Simulation summary

We ran r²SCAN on interstitial H in amorphous InGaZnO4 of low density (5.24 g/cm³) (charge +1, as a hydroxyl whose O is bonded to Zn at 1.91 Å, Zn at 1.95 Å, with the next O 2.33 Å from H) (remark: a learned potential made the glass; this method's wavenumbers just missed their lab check) and found that its harmonic O-H stretch wavenumber is 3688 cm-1, its O-H bond length is 0.968 Å and its Bader charge of H is 0.60 e. When H interstitial in amorphous In-Ga-Zn-O (In:Ga:Zn = 2:3:1) (charge +1, hydroxyl O bonded to In at 2.19, 2.20 and 2.32 Å, next O at 1.63 Å from H) is calculated with r²SCAN (remark: a learned potential made the glass; this method's wavenumbers just missed their lab check), the harmonic O-H stretch wavenumber is 2899 cm-1 and the O-H bond length is 1.005 Å.